Computed values

| Formula | Space group | System | Method | Near-Fermi-level density of states (DOS, window half-width ≈ 0.4 eV) [states/eV per atom] |
|---|---|---|---|---|
| Cu2HgGeTe4 | Aem2, No. 39 | - | MS-PBEl | 0.312 |
| C20H20AsF6O4S12 | P-1 | at 2 GPa | rVV10 | 0.067 |